beta-Si3N4 (P6_3/m), titanium-for-silicon substitution, charge -2, spin 1, about Cs symmetry, nucleus: Si with 4 N at 1.64 to 1.77 Å, 2.97 Å from the atom with the most spin, mean of 2 alike by PBEsol on HSE06 geometries (remark: the isotropic part lacks core polarization) → A_iso(²⁹Si) -10.1 MHz, ²⁹Si dipolar hyperfine coupling T (A∥ = a_iso + 2T) -1.19 MHz
4H-SiC, complex of a boron-for-carbon substitution and a fluorine-for-carbon substitution, 4H polytype, charge +1, spin 1/2, on the quasi-cubic site of C and the quasi-cubic site of C, about C1 symmetry, nucleus: Si with 4 C at 1.87 to 1.89 Å, 2.91 Å from the atom with the most spin by DD-PBE0 on HSE06 geometries (remark: this charge is never the stable one; the isotropic part lacks core polarization) → A_iso(²⁹Si) -31.3 MHz, ²⁹Si dipolar hyperfine coupling T (A∥ = a_iso + 2T) -1.81 MHz
diamond cubic Si, iridium interstitial, charge 0, spin 1/2, about Cs symmetry, nucleus: Si with 4 Si at 2.36 to 2.37 Å, 5.95 Å from the atom with the most spin, mean of 2 alike by DD-PBE0 on HSE06 geometries (remark: the isotropic part lacks core polarization) → A_iso(²⁹Si) -9.83 MHz, ²⁹Si dipolar hyperfine coupling T (A∥ = a_iso + 2T) -2.06 MHz
α-quartz SiO2, complex of a boron-for-silicon substitution and a nitrogen-for-oxygen substitution, charge -1, spin 1/2, about C1 symmetry, nucleus: Si with 4 O at 1.58 to 1.63 Å, 3.71 Å from the atom with the most spin by HSE06 (remark: the isotropic part lacks core polarization) → A_iso(²⁹Si) -2.51 MHz, ²⁹Si dipolar hyperfine coupling T (A∥ = a_iso + 2T) -0.54 MHz
hafnon (HfSiO4), silicon monovacancy, charge 0, spin 1, about C1 symmetry, nucleus: Si with 4 O at 1.62 to 1.64 Å, 3.08 Å from the atom with the most spin by PBEsol on HSE06 geometries (remark: a lower, rearranged state exists; the state is in doubt; the isotropic part lacks core polarization) → A_iso(²⁹Si) 0.57 MHz, ²⁹Si dipolar hyperfine coupling T (A∥ = a_iso + 2T) -0.38 MHz